Simulation summary

Q: What does DFT-HSE06 give for the (10-10) surface of Sc3MnAl3Si2 (P-62m) (22.8 Å film) (remark: not the ground state)?
A: The vacuum work function is 3.26 eV.